Formula & Space group & Method & Remark & Alloy formation enthalpy from the P42/mmc parent compounds BaSrZrSnO$_6$ and BaSrZrPbO$_6$ [meV atom⁻¹] \\
\hline
tetragonal PbSnZr$_2$Sr$_2$Ba$_2$O$_{12}$ & P$\bar{4}$m2 & SCAN & doubtful: it includes the strain energy of another functional's geometry & 1.338 \\